According to rev-vdW-DF2, SrLi2S2 in P-3m1 has a θD from elastic constants of 420.2 K.
In the lab, BP (adamantine, F-43m) shows a band gap of 2.0 eV (300 K). According to r2SCAN50, BP in P63/mmc has a theoretical bandgap energy of 2.9 eV.
At the DFT-PBEsol level, iron chromium sulfide in C2/m, no. 12 (P = 6 GPa) shows an average DOS within approximately ±0.2 eV of the Fermi level of 0.594 states/eV per atom.
At the DFT-HSE06 level, CuAl2-type AgIn2 shows a lowest zone-center optical phonon frequency (negative if imaginary) of 52.27 cm^-1.
At the optPBE-vdW level, Ba4Ge3O10 in I4/mmm, no. 139 (uniaxial strain ε = +0.75% along [110]) shows an elastic strain energy of 0.466 meV atom⁻¹ and a uniaxial normal stress (compression negative) of 1.660 GPa.
At the DFT-HSE06 level, AgInS2O8 in C2/m, no. 12 (remark: doubtful) shows a hole effective mass (harmonic mean over directions) of 3.860 m_e.
According to PET-OMAD-S+D3(BJ) (machine-learned potential), Mg4Zn2S4TeSe in Cm, no. 8 has a cell volume per atom of 23 Å³/atom.
According to DFT (LDA), CaCdF2Cl2 in P2/m, no. 10 (remark: doubtful) has a hole effective mass (harmonic mean over directions) of 1.643 m_e.